First-principles data

Q: What does r2SCAN+rVV10 give for K$_2$CrSe$_2$ (No. 72) (remark: not the ground state; doubtful: it includes the strain energy of another functional's geometry)?
A: The formation energy is -1.05 eV/atom.

Task: estimate the PBEsol result for WCo$_4$Pt (No. 216).
Answer: formation energy -0.06 eV/atom